{"compound": "Ga₁₁Ti₅", "space_group": "#99", "system": "substitutional cadmium on the gallium site (site 7 of 7), 9.09% Cd doping", "method": "r²SCAN", "unit-cell parameter a [Å]": 3.904, "length of lattice vector c [Å]": 16.58, "average of the 12 shortest interatomic distances from the doping site [Å]": 2.905, "relative change in mean atomic volume [%]": 2.612}
{"compound": "I₂O₇Ti", "space_group": "#36", "system": "substitutional nitrogen on the oxygen site (site 1 of 4), 1 of 28 replaced", "method": "GGA-PBEsol", "unit-cell parameter a [Å]": 10.24, "unit-cell edge length b [Å]": 7.863, "length of lattice vector c [Å]": 7.172, "average of the 2 shortest interatomic distances from the doping site [Å]": 1.938, "relative change in mean atomic volume [%]": -0.315}
{"compound": "Al4CO4", "space_group": "Cmc21", "system": "Mo substituting for Al (site 1 of 3), 1 in 24", "method": "GGA-PBEsol", "unit-cell parameter a [Å]": 5.779, "unit-cell edge length b [Å]": 8.632, "length of lattice vector c [Å]": 9.103, "average of the 4 shortest interatomic distances from the doping site [Å]": 2.016, "relative change in mean atomic volume [%]": 1.094}
{"compound": "ordered In₀.₂₅Ga₀.₇₅Se₀.₇₅S₀.₂₅", "space_group": "#160", "method": "r2SCAN+D3(BJ)", "unit-cell parameter a [Å]": 3.772, "length of lattice vector c [Å]": 48.60}
{"compound": "Au₃Bi₂Na₂Rb", "space_group": "#166", "method": "r²SCAN", "remark": "doubtful: the k-mesh, or the interpolation on it, may be too coarse", "unit-cell parameter a [Å]": 5.874, "length of lattice vector c [Å]": 23.41}
{"compound": "LaNi₂Pd₃", "space_group": "#191", "method": "r²SCAN", "unit-cell parameter a [Å]": 5.336, "length of lattice vector c [Å]": 4.069, "ρ_calc [g/cm^3]": 9.525, "mean nearest-neighbor separation [Å]": 2.640, "average distance between Pd and its 8 nearest neighbours [Å]": 2.610}
{"compound": "Pb6SSe3Te2", "space_group": "Pmm2", "system": "Bi substituting for Pb (site 1 of 6), 1 in 24", "method": "r²SCAN", "unit-cell parameter a [Å]": 4.415, "unit-cell edge length b [Å]": 6.298, "length of lattice vector c [Å]": 13.27, "average of the 6 shortest interatomic distances from the doping site [Å]": 3.034, "relative change in mean atomic volume [%]": -0.466}
{"compound": "AlMgY₄Zn₂", "space_group": "#166", "system": "substitutional scandium on the yttrium site (14-fold site), 1 of 16 replaced", "method": "r²SCAN", "unit-cell parameter a [Å]": 5.126, "length of lattice vector c [Å]": 25.18, "average of the 14 shortest interatomic distances from the doping site [Å]": 3.306, "relative change in mean atomic volume [%]": -1.123}